Simulation summary

1. CuPTe₃ (P4₂/mnm): MACE-MPA-0 (machine-learned potential) volume 29.6 A^3/atom
2. RhNi2Cu2Al5 (P4mm), +0.5% biaxial strain in the (001) plane: r²SCAN+SOC volume 12.6 A^3/atom
3. Li4Ba2SrCaP4 (C2/m), +0.75% uniaxial strain along [100]: PET-OMat-S (machine-learned potential) volume 23.3 A^3/atom
4. PbCdSTe (R3m): r²SCAN volume 27.2 A^3/atom
5. Fe₆GaTl (P4/mmm): GGA-PBEsol volume 12.6 A^3/atom
6. ordered Hf₀.₂₅Zr₀.₇₅O₂ (C2/m): r²SCAN volume 12.8 A^3/atom
7. Cs2Rh2NiS4 (Cmme), -2.4% biaxial strain in the (001) plane: HSE06 volume 24.9 A^3/atom
8. Ba₂IrS₆ (Fm3̄m): MS-PBEl volume 23.1 A^3/atom
9. NS2 (Im-3): MACE-MPA-0+D3(BJ) (machine-learned potential) volume 22.9 A^3/atom
10. CSe₂ (carbon diselenide) (P4₂/mnm), at 1 GPa: PET-OMat-S+D3(BJ) (machine-learned potential) volume 27.1 A^3/atom
11. TaPtSi (Pnma): GGA-PBEsol volume 14.9 A^3/atom
12. Rh₃Zn (Imm2): MACE-MPA-0 (machine-learned potential) volume 14.0 A^3/atom